Σ75 (7-51)[11-2] symmetric tilt grain boundary in CsCl-type NiAl by PBEsol + Landauer transport (remark: the same calculation in r2SCAN missed its lab check on pure metals' clean boundaries; may depend on the cell's size) => area-normalized resistance 0.592 fΩ m², mean reflection coefficient for electrons 38.0 %, Landauer conductance per unit area 0.6422 ×10¹⁵ S/m²
the bcc Mo(110) / 3 atomic planes of N-terminated rock-salt TiN(111) / bcc W(110) junction, listed from the bottom up, matched at 10:9:10 surface cells, strained by up to 1.1%, close-packed rows parallel by PBEsol with spin–orbit coupling + Landauer transport (remark: the same calculation in r2SCAN missed its lab check on sharp joins of pure metals; an idealized interface) => area-normalized resistance 2.64 fΩ m², average probability that an electron coming from the lower Mo is reflected 77.1 %, average electron reflection coefficient, incident from the top W 64.5 %, Landauer conductance per unit area 0.2681 ×10¹⁵ S/m²
the fcc Rh(111) / 11 atomic planes of Ta-terminated rock-salt TaN(111) / fcc Rh(111) junction, listed from the bottom up, matched at 4:3:4 surface cells, strained by up to 0.1%, each crystal's close-packed rows turned from the last one's by 30° then 30°, the two leads twinned by PBEsol + Landauer transport (remark: the same calculation in r2SCAN missed its lab check on sharp joins of pure metals; an idealized interface; a lower structure may exist) => area-normalized resistance 1.67 fΩ m², mean reflection coefficient for electrons 78.6 %, Landauer conductance per unit area 0.4715 ×10¹⁵ S/m²
the Σ3 (55-1)/(117)[1-10] asymmetric tilt grain boundary in bcc W by LAK + Landauer transport (remark: the same calculation in r2SCAN missed its lab check) => area-normalized resistance 1.88 fΩ m², ⟨R⟩ for electrons impinging from the (551̄) grain 56.0 %, ⟨R⟩ for electrons impinging from the (117) grain 60.1 %, Landauer conductance per unit area 0.3095 ×10¹⁵ S/m²